Calculations on LuPt2Ge (Cmcm) with DFT (r2SCAN) yield a formation energy of -1.08 eV/atom.
Calculations on InTi15O32 (P-4m2) with r²SCANh yield a formation energy of -3.20 eV/atom.
With DFT (r2SCAN), we obtain for SmNiGa2 (Cmmm) a formation energy of -0.70 eV/atom.
With r²SCAN+rVV10, we obtain for AgBiOS (P4/nmm) a formation energy of -0.75 eV/atom.